DFT results

Mg3CdTe4 (P-43m), Fe on Cd's site, an ordered alloy
functional: r²SCAN+rVV10
Bader charge on Fe for defect charge state q = +1: 0.90 e
Bader charge on Fe for defect charge state q = 0: 0.81 e
Bader charge on Fe for defect charge state q = -1: 0.48 e